Task: estimate the G0W0@HSE06 with spin-orbit coupling result for Bi2Po2S in R-3m.
Answer: E_inv (G0W0, negative for inverted bands) -1.22 eV, G0W0 class margin 0.04 eV and lasting inversion energy from one-shot GW -0.04 eV

Task: estimate the G0W0@HSE06 with spin-orbit coupling result for rhombohedral Sb2Se3.
Answer: E_inv (G0W0, negative for inverted bands) 0.29 eV and G0W0 class margin 0.29 eV

Task: estimate the G0W0@HSE06 with spin-orbit coupling result for intermetallic NaGaSn7 in P3m1.
Answer: E_inv (G0W0, negative for inverted bands) -0.05 eV, G0W0 class margin 0.05 eV and lasting inversion energy from one-shot GW -0.05 eV

Q: What does G0W0@HSE06 with spin-orbit coupling give for Os2TiGe in Fm-3m?
A: The E_inv (G0W0, negative for inverted bands) is 0.47 eV and the G0W0 class margin is 0.47 eV.

Q: What does G0W0@HSE06 with spin-orbit coupling give for Ga4SnSb2Te in I-42m?
A: The E_inv (G0W0, negative for inverted bands) is 0.69 eV and the G0W0 class margin is 0.69 eV.

Q: What does G0W0@HSE06 with spin-orbit coupling give for BiInO2 in P63/mmc?
A: The E_inv (G0W0, negative for inverted bands) is 0.59 eV, the G0W0 class margin is 0.59 eV and the lasting inversion energy from one-shot GW is 0.59 eV.

Q: What does G0W0@HSE06 with spin-orbit coupling give for SnSb2Te4 in R-3m?
A: The E_inv (G0W0, negative for inverted bands) is 0.19 eV, the G0W0 class margin is 0.19 eV and the lasting inversion energy from one-shot GW is 0.19 eV.

Q: What does G0W0@HSE06 with spin-orbit coupling give for the lithium cadmium germanide Li2CdGe in P63/mmc?
A: The E_inv (G0W0, negative for inverted bands) is 0.32 eV and the G0W0 class margin is 0.32 eV.

Task: estimate the G0W0@HSE06 with spin-orbit coupling result for Ge3As2Se6 in R-3m.
Answer: E_inv (G0W0, negative for inverted bands) 0.68 eV, G0W0 class margin 0.68 eV and lasting inversion energy from one-shot GW 0.68 eV

Q: What does G0W0@HSE06 with spin-orbit coupling give for chalcopyrite ZnSnAs2 in I-42d?
A: The E_inv (G0W0, negative for inverted bands) is 0.78 eV, the G0W0 class margin is 0.78 eV and the lasting inversion energy from one-shot GW is 0.78 eV.

Q: What does G0W0@HSE06 with spin-orbit coupling give for zinc-blende TlSb?
A: The E_inv (G0W0, negative for inverted bands) is -1.90 eV, the G0W0 class margin is 1.06 eV and the lasting inversion energy from one-shot GW is -1.06 eV.

Q: What does G0W0@HSE06 with spin-orbit coupling give for Sb4As2Te3 in P-3m1 (start: HSE06)?
A: The E_inv (G0W0, negative for inverted bands) is -0.81 eV.

Task: estimate the G0W0@HSE06 with spin-orbit coupling result for intermetallic NaZnBi in P63mc.
Answer: E_inv (G0W0, negative for inverted bands) -0.41 eV, G0W0 class margin 0.41 eV and lasting inversion energy from one-shot GW -0.41 eV

Task: estimate the G0W0@HSE06 with spin-orbit coupling result for zinc-blende HgS.
Answer: E_inv (G0W0, negative for inverted bands) 0.43 eV, G0W0 class margin 0.43 eV and lasting inversion energy from one-shot GW 0.43 eV

Q: What does G0W0@HSE06 with spin-orbit coupling give for the calcium gold antimonide CaAuSb in P63/mmc?
A: The E_inv (G0W0, negative for inverted bands) is -0.96 eV, the G0W0 class margin is 0.96 eV and the lasting inversion energy from one-shot GW is -0.96 eV.

Task: estimate the G0W0@HSE06 with spin-orbit coupling result for the potassium iridium silicide KIrSi in P4/nmm.
Answer: E_inv (G0W0, negative for inverted bands) -0.44 eV, G0W0 class margin 0.35 eV and lasting inversion energy from one-shot GW -0.35 eV